| Formula | Space group | Functional | Theoretical DD-RSH-CAM minimum direct gap minus fundamental gap [eV] |
|---|---|---|---|
| orthorhombic TlInBr<sub>2</sub> | Pmma | DD-RSH-CAM with spin-orbit coupling | 0.19 |
| InAlSe3 | Cmc21 | DD-RSH-CAM with spin-orbit coupling | 0.11 |
| LiCaP | P63/mmc | DD-RSH-CAM | 0.49 |
| BaAg2GeS4 | I-42m | DD-RSH-CAM with spin-orbit coupling | 0.45 |
| rhombohedral lead scandium antimonate (Pb<sub>2</sub>ScSbO<sub>6</sub>) | R3 | DD-RSH-CAM with spin-orbit coupling | 0.00 |
| orthorhombic Ca<sub>3</sub>In<sub>2</sub>N<sub>4</sub> | Pnnm | DD-RSH-CAM with spin-orbit coupling | 0.00 |
| triclinic Ge<sub>2</sub>SiO<sub>4</sub>(BO<sub>3</sub>) | P1 | DD-RSH-CAM with spin-orbit coupling | 0.02 |
| monoclinic TlICl | P2<sub>1</sub>/c | DD-RSH-CAM with spin-orbit coupling | 0.04 |
| BaSrTh2N4 | P-6m2 | DD-RSH-CAM with spin-orbit coupling | 0.04 |
| orthorhombic Sr<sub>2</sub>SnSeS<sub>3</sub> | Ama2 | DD-RSH-CAM with spin-orbit coupling | 0.00 |
| monoclinic ZnBr<sub>3</sub>Cl | C2/c | DD-RSH-CAM with spin-orbit coupling | 0.00 |